LDA predicts that Ta2VMoC2 in P3m1 has a density of states within about 0.2 eV of the Fermi level of 0.435 states/eV per atom. PBE gives Zr₅C₂N₃ in R3̄m, no. 166 a density of states within about 0.2 eV of the Fermi level of 0.255 states/eV per atom.